DFT results

crystal, symmetry, method, remark, E_form [eV/atom]
Ca6S2OCl6, P-31m, rev-vdW-DF2, doubtful: it includes the strain energy of another functional's geometry, -2.5
Bi4Sb2Se9, C2/m, N12, doubtful: it includes the strain energy of another functional's geometry, -0.3
Sc5PdNi4, P4/mmm, DFT-HSE06, doubtful: it includes the strain energy of another functional's geometry, -0.6
Ga2SnBi2, I4/mmm, DFT-r2SCAN, -, 0.2
Sr6ZnBi2, P-62m, DFT-HSE06, doubtful: it includes the strain energy of another functional's geometry, -0.6
WAlO4, I4_1/a, rSCAN, doubtful: it includes the strain energy of another functional's geometry, -2.6
Ca2Ag, P-62m, DFT (LDA), doubtful: it includes the strain energy of another functional's geometry, -0.2
SrTl2O2, R-3m, r2SCAN+D3(BJ), -, -1.7
LiAgCu4Ga2S8, Amm2, PET-OMat-S (machine-learned potential), -, -0.4
CaMg2CdTe2Se2, I4/mmm, DFT (LDA), -, -1.0
PdNi5Te6Se2, R3m, MACE-MPA-0 (machine-learned potential), -, -0.3
Pb4CdS5, I4, DFT-r2SCAN, -, -0.7
Pt3SnSeS7, Cm, DFT-r2SCAN, doubtful: it includes the strain energy of another functional's geometry, -0.5
Ba2Pb4HfO8, I4/mmm, DFT-r2SCAN, -, -2.1
La4Ti2Zn2BiAs3O4, Fmm2, SevenNet-l3i5 (machine-learned potential), -, -1.9
Mo2WMn6Si3, C2/m, DFT-PBEsol, -, -0.3